First-principles data

| Compound | Symmetry | Theory | Remark | Bulk modulus B [GPa] |
|---|---|---|---|---|
| Ag6CaSi2 | P4/mmm | r2SCAN meta-GGA | - | 91 |
| Pt6CrNb | P-6m2 | DFT (PBEsol) | - | 268 |
| CuGeAsSe | R3m | MACE-MPA-0 (machine-learned potential) | - | 56 |
| HgMn2S2Te | Imm2 | DFT (PBEsol) | not the ground state | 50 |
| Mn2Pd4InP | R-3m | MACE-MPA-0 (machine-learned potential) | - | 133 |
| Ni4CuCo3 | Cm | PET-OMat-S (machine-learned potential) | - | 189 |
| Al5PtCo2Rh2 | C2/m | PET-OMat-S (machine-learned potential) | - | 179 |
| AlMg3ScO6 | R3m | rigid-ion Morse (force field) | - | 159 |
| InB4P2As3 | Imm2 | GFN1-xTB (tight binding) | doubtful: it relaxed to a cell whose proportions differ from the given one's by over 8% | 117 |
| WV2C | Cmcm | PET-OMat-S (machine-learned potential) | - | 292 |
| CaH2F4 | Fddd | HSE06 hybrid DFT | - | 58 |
| Al3CuNi3 | R3m | SevenNet-0 (machine-learned potential) | - | 147 |
| PbGeSi | P-3m1 | SevenNet-l3i5 (machine-learned potential) | - | 49 |
| Ni5S | C2/m | r2SCAN meta-GGA | - | 198 |
| Ga3Al2P4Bi | R3m | PET-MAD-S 1.6 (machine-learned potential) | - | 68 |
| RuF2Cl2 | Cmmm | rVV10 | not the ground state | 25 |